DFT results

H–Hf pair (neutral atoms, isolated), lowest-lying state found, measured from the free-atom dissociation limit; scalar-relativistic MP2 (remark: not checked against measurements); two-body interaction energy at 0.07 Å separation 7911.9 eV; two-body interaction energy at 0.1 Å separation 4513.2 eV; two-body interaction energy at 0.125 Å separation 3098.0 eV; two-body interaction energy at 0.15 Å separation 2228.7 eV; two-body interaction energy at 0.2 Å separation 1246.0 eV; two-body interaction energy at 0.25 Å separation 752.7 eV
Ar–Pd pair (neutral atoms, isolated), lowest-lying state found, measured from the free-atom dissociation limit; scalar-relativistic PBE0 (remark: not checked against measurements); two-body interaction energy at 2 Å separation 0.897 eV; two-body interaction energy at 2.2 Å separation 0.199 eV; two-body interaction energy at 2.4 Å separation -0.016 eV